When an O atom (bonded to 1 In, 1 Ga and 1 Zn; 3.32 Å from the defect) at an O vacancy holding one H (charge -1; as H on metal; the missing O was bonded to 2 In and 2 Zn; nearest metals In at 1.7 Å, Zn at 1.8 Å, In at 2.1 Å, Zn at 2.3 Å and Ga at 3.4 Å) in low-density a-InGaZnO4 (ρ = 5.24 g/cm³) is calculated with LAK on r²SCAN geometries (remark: such values missed their lab check; a learned potential made the glass; it may ionize in a larger cell; metals trap two of the electrons, and in HSE06 such forms are almost never as stable as charge +1), the ¹⁷O quadrupole coupling C_Q (eQV_zz/h) is -4.46 MHz.
We ran HSE06 on r²SCAN geometries on an O atom (bonded to 2 In, 1 Ga and 1 Zn at 1.83 to 2.32 Å) in non-crystalline In–Ga–Zn oxide with [In]:[Ga]:[Zn] = 1:3:2 (defect-free, quenched sample 3) (remark: such values missed their lab check; a learned potential made the glass; the sign means little, as η is near 1) and found that its ¹⁷O quadrupole coupling C_Q (eQV_zz/h) is 3.82 MHz.
When an O atom (bonded to 1 In, 1 Ga and 1 Zn; 3.21 Å from the defect) at interstitial H (charge +1; as a hydroxyl; nearest metals Zn at 2.4 Å, Ga at 2.5 Å, In at 2.7 Å, Zn at 2.8 Å and Ga at 3.1 Å) in non-crystalline In–Ga–Zn oxide with [In]:[Ga]:[Zn] = 2:1:1 is calculated with DFT-r2SCAN (remark: such values missed their lab check; a learned potential made the glass), the ¹⁷O quadrupole coupling C_Q (eQV_zz/h) is 5.38 MHz and the quadrupolar asymmetry parameter ηQ is 0.23.